Calculated properties

Formula & Case & Functional & Remark & Result \\
\hline
CHNH on the (10-15) surface of ruthenium & - & optB88-vdW//rev-vdW-DF2 & the same calculation in rev-vdW-DF2 missed its lab check & formation energy referenced to gas-phase CH4, NH3 and H2 0.39 eV \\
interstitial O in a non-crystalline In-Ga-Zn mixed oxide (In:Ga:Zn = 1:2:1 by moles of metal) & averaged over sites, EF = CBM, ½O2 reference & DD-PBE0 & a learned potential made the glass; not checked against measurements, and a related check on crystals missed & defect formation energy E^f[X^q] for q = 0 0.93 eV; defect formation energy E^f[X^q] for q = -2 -2.25 eV \\
SiBr2Cl on tetragonal MoSi2(112) with Si termination & - & optB88-vdW//rev-vdW-DF2 & the same calculation in rev-vdW-DF2 missed its lab check & formation energy w.r.t. HCl(g) + SiH4(g) + HBr(g) + H2(g) -3.71 eV \\
fluorine-on-oxygen substitutional defect in amorphous indium-gallium-zinc oxide (In:Ga:Zn molar ratio of 1:4:1) & Fermi energy at the conduction band edge, ½F2 and ½O2 reference states, O site formerly bound to Ga (1.82 Å), Zn (1.96 Å), In (2.08 Å) & HSE06 (relaxed in HSE06) & a learned potential made the glass; not checked against measurements; one site in one model & defect formation energy E^f[X^q] for q = +1 -0.37 eV; defect formation energy E^f[X^q] for q = -1 0.25 eV \\
F on O's site in amorphous In-Zn oxide (In:Zn = 1:5) & at an O site originally bonded to Zn at 1.94 Å, In at 2.09 Å, In at 2.25 Å, Fermi level at the conduction band minimum, against ½F2 and ½O2 & HSE06 (relaxed in HSE06) & a learned potential made the glass; not checked against measurements; one site in one model; may include the glass's own relaxation; includes a lasting rearrangement of the glass & defect formation energy E^f[X^q] for q = -1 0.83 eV \\
interstitial O in amorphous In-Ga oxide (In:Ga = 3:1) & at a site where it rests at charge 0 as a peroxide ion, with O bonded to Ga at 2.07 Å, In at 2.25 Å, In at 2.61 Å, and O bonded to In at 2.05 Å, In at 2.19 Å, Fermi level at the conduction band minimum, against ½O2 & HSE06 & a learned potential made the glass; not checked against measurements, and a related check on crystals missed; one site in one model & defect formation energy E^f[X^q] for q = 0 1.04 eV; defect formation energy E^f[X^q] for q = -2 0.05 eV \\
tailed-C7 adsorbed on Rh(211) & tailed-C7: a ring of six bare carbon atoms with a seventh on it & optB88-vdW//rev-vdW-DF2 & the same calculation in rev-vdW-DF2 missed its lab check & formation energy (reference species: CH4(g), H2(g)) 11.72 eV \\
substitutional carbon on the silicon site in the vicinity of the polar-face 4H-SiC/SiO2 interface & 3.8 Å into the 4H-SiC from interface 2, the C face, (000-1), of 4H-SiC against SiO2, at a site bonded to 4 C, Fermi level at the VBM of 4H-SiC, against graphite and Si & HISS & one site in one model; its depth differs with its charge; not checked against measurements & E^f (q = +1) 4.28 eV \\
interstitial H near the interface of amorphous Al2O3 on amorphous SiO2 & 2.1 Å into the amorphous Al2O3 from interface 1, bonded to 1 O at charge +1, bonded to 2 Al at charge -1, Fermi level at the VBM of amorphous Al2O3, against H2 molecules & r²SCAN & one site in one model; its depth differs with its charge; not checked against measurements & E^f (q = +1) -1.43 eV; E^f (q = -1) 3.60 eV \\
Ni(CH2CHCH2)(CH2CHCH) adsorbed on Ni(111) & - & rev-vdW-DF2 & this method missed its lab check & formation energy (reference species: Ni(s), CH4(g), H2(g)) 5.30 eV \\
CH3NCH2CHN(CH2)CH3 on the mixed cobalt/silicon-terminated CoSi (100) surface & - & RPBE//rev-vdW-DF2 & the same calculation in rev-vdW-DF2 missed its lab check & formation energy referenced to gas-phase CH4, NH3 and H2 6.97 eV \\
CCHCH(C)O on the (111) surface of iridium & - & rev-vdW-DF2 & this method missed its lab check & formation energy referenced to gas-phase CH4, H2O and H2 5.27 eV \\
CH3C(CH3)CH3 on the mixed hafnium/nitrogen-terminated HfN (100) surface & - & optB88-vdW//rev-vdW-DF2 & the same calculation in rev-vdW-DF2 missed its lab check; the program warned about an electronic state & formation energy (reference species: CH4(g), H2(g)) 1.54 eV \\
Al(CH3CH(CH2)CH3)F adspecies on (110)-oriented, aluminum-terminated Al3Ta & - & rev-vdW-DF2 & this method missed its lab check & ΔE_form (ref. Al(s), CH4(g), HF(g), H2(g)) 0.04 eV \\
a-Al2O3/a-InGa3Zn2O8 interface with a nearby oxygen vacancy & 4.0 Å deep in a-Al2O3 from interface 2, bonded to 3 Al, for EF at the valence band edge of a-InGa3Zn2O8 and O2 molecules as the reservoir & HISS & one site in one model; the defect moves or rebonds away from this site; a lower structure may be missing; not checked against measurements & E^f (q = +2) -3.56 eV \\
interstitial hydrogen in amorphous indium gallium oxide (In:Ga = 1:5) & averaged over sites, EF = CBM, ½H2 reference & DD-PBE0 & a learned potential made the glass; not checked against measurements & defect formation energy E^f[X^q] for q = +1 0.29 eV; formation energy in charge state -1 (hydride configurations only for charge -1) 0.32 eV \\